Simulation summary

| crystal | space group | theory | bulk modulus [GPa] |
|---|---|---|---|
| CuTa5W4 | No. 123 | PBEsol | 244 |
| GaIn2N3Ti9 | No. 164 | SevenNet-0 (machine-learned potential) | 152 |
| Li2SrPH | Cmcm | PET-OMAD-S (machine-learned potential) | 41 |
| HfTi3Ni2Si4 | Amm2 | PBEsol | 172 |
| La5Sb6Y | No. 12 | PET-OMAD-S (machine-learned potential) | 51 |
| Cu3IrNiTa | No. 160 | SevenNet-l3i5 (machine-learned potential) | 190 |
| BaPdTe | I41md | PET-OMat-S (machine-learned potential) | 51 |
| Al4CuNbRu4 | No. 38 | PBEsol | 208 |
| Bi2InTi5 | No. 140 | PBEsol | 113 |
| CoNi4 | C2/m | MACE-MPA-0 (machine-learned potential) | 216 |
| AlCu5Ni2Pt2 | No. 5 | EAM (force field) | 139 |
| Fe4Mn3Ni4Pd3 | No. 99 | PBEsol | 178 |